First-principles data

- Fe3Ni2In8 in I-42m: GGA-PBE formation energy 0.21 eV atom⁻¹
- AlGa2BN4 in P-6m2: rev-vdW-DF2 formation energy -0.20 eV atom⁻¹